Computed values

Bi2OS2 (space group Cmc21)
functional: r²SCAN with spin–orbit coupling
remark: The undoped crystal's own electrons and holes change the coefficient by 10 μV/K or more up to 10¹⁸ per cm³ at 900 K, and the second set's often at heavier doping and lower temperature too. Those values hang on the gap, and on giving electrons and holes the same relaxation time. r2SCAN usually makes a gap too narrow. HSE06 gives these bands a gap of 1.29 eV
ratio of electrical conductivity to relaxation time at 600 K without doping: 0.00025 ×10¹⁸ per Ω m s
ratio of electrical conductivity to relaxation time at 900 K without doping: 0.011 ×10¹⁸ per Ω m s

Ti2NiRuSb2 (space group I-42d)
functional: HSE06 with spin–orbit coupling
undoped electrical conductivity over relaxation time along the a axis at 600 K: 0.0052 ×10¹⁸ per Ω m s
undoped electrical conductivity over relaxation time along the a axis at 900 K: 0.12 ×10¹⁸ per Ω m s
undoped electrical conductivity over relaxation time along the c axis at 600 K: 0.0035 ×10¹⁸ per Ω m s
undoped electrical conductivity over relaxation time along the c axis at 900 K: 0.078 ×10¹⁸ per Ω m s

CaTi2SnO6 (space group Amm2)
functional: r²SCAN with spin–orbit coupling
ratio of electrical conductivity to relaxation time at 900 K without doping: 5.2e-05 ×10¹⁸ per Ω m s

AgInTeSe (space group Cc)
functional: r²SCAN with spin–orbit coupling
remark: The undoped crystal's own electrons and holes change the coefficient by 10 μV/K or more up to 10¹⁸ per cm³ at 600 K and up to 10¹⁹ at 900 K, and the second set's often at heavier doping and lower temperature too. Those values, of which some even have their sign reversed, hang on the gap, and on giving electrons and holes the same relaxation time. r2SCAN usually makes a gap too narrow. HSE06 gives these bands a gap of 0.81 eV
ratio of electrical conductivity to relaxation time at 300 K without doping: 0.00053 ×10¹⁸ per Ω m s
ratio of electrical conductivity to relaxation time at 600 K without doping: 0.066 ×10¹⁸ per Ω m s
ratio of electrical conductivity to relaxation time at 900 K without doping: 0.42 ×10¹⁸ per Ω m s

Cu2In2Se3S (space group C2)
functional: r²SCAN with spin–orbit coupling
remark: The undoped crystal's own electrons and holes change the coefficient by 10 μV/K or more up to 10¹⁸ per cm³ at 300 K, up to 10¹⁹ at 600 K and up to 10²⁰ at 900 K, and the second set's often at heavier doping and lower temperature too. Those values, of which some even have their sign reversed, hang on the gap, and on giving electrons and holes the same relaxation time. r2SCAN usually makes a gap too narrow. HSE06 gives these bands a gap of 0.85 eV
undoped electrical conductivity normalised by relaxation time τ (third principal axis, 300 K): 0.10 ×10¹⁸ per Ω m s
undoped electrical conductivity normalised by relaxation time τ (third principal axis, 600 K): 0.79 ×10¹⁸ per Ω m s
undoped electrical conductivity normalised by relaxation time τ (third principal axis, 900 K): 2.0 ×10¹⁸ per Ω m s

Ruddlesden-Popper Ba3Zr2S7 (space group I4/mmm)
functional: HSE06 with spin–orbit coupling
ratio of electrical conductivity to relaxation time at 600 K without doping: 6.6e-05 ×10¹⁸ per Ω m s
ratio of electrical conductivity to relaxation time at 900 K without doping: 0.0067 ×10¹⁸ per Ω m s

Cs2Pt3S4 (space group Fmmm)
functional: r²SCAN with spin–orbit coupling
ratio of electrical conductivity to relaxation time at 900 K without doping: 0.00020 ×10¹⁸ per Ω m s

Sr2ZnP2 (space group Cmc2_1)
functional: r²SCAN with spin–orbit coupling
undoped electrical conductivity over relaxation time along the a axis at 600 K: 0.00011 ×10¹⁸ per Ω m s
undoped electrical conductivity over relaxation time along the a axis at 900 K: 0.0093 ×10¹⁸ per Ω m s
undoped electrical conductivity over relaxation time along the b axis at 600 K: 1.8e-05 ×10¹⁸ per Ω m s
undoped electrical conductivity over relaxation time along the b axis at 900 K: 0.0014 ×10¹⁸ per Ω m s
undoped electrical conductivity over relaxation time along the c axis at 600 K: 3e-05 ×10¹⁸ per Ω m s
undoped electrical conductivity over relaxation time along the c axis at 900 K: 0.0028 ×10¹⁸ per Ω m s